Simulation summary

According to DD-PBE0, F on O's site in amorphous In-Ga-Zn oxide (In:Ga:Zn = 5:1:3) (at an O site originally bonded to Zn at 1.91 Å, Zn at 1.98 Å, In at 2.29 Å, In at 2.50 Å, Fermi level at the conduction band minimum, against ½F2 and ½O2) (remark: a learned potential made the glass; not checked against measurements; one site in one model; includes a lasting rearrangement of the glass) has an energy of formation for charge state +1 of -1.62 eV. At the HSE06 (relaxed in HSE06) level, one F atom replacing one O atom in amorphous In-Ga oxide (In:Ga atomic ratio 1:2) (at an O site originally bonded to Ga at 1.85 Å, In at 2.12 Å, In at 2.19 Å, Ga at 2.21 Å, Fermi level at the conduction band minimum, against ½F2 and ½O2) (remark: a learned potential made the glass; not checked against measurements; one site in one model) shows an energy of formation for charge state +1 of -0.21 eV.